| Compound | System | Functional | Remark | d_Al–C of the adsorbed species [Å] | d(C–C) in the adsorbate [Å] |
|---|---|---|---|---|---|
| Al(C2H5)3 on C2H5-covered, Al-terminated Al3Ti(110) (C2H5 coverage 5.0 nm⁻²) | A = 1.4 nm² | rev-vdW-DF2 | it may split as it lands | 1.98 | 1.54 |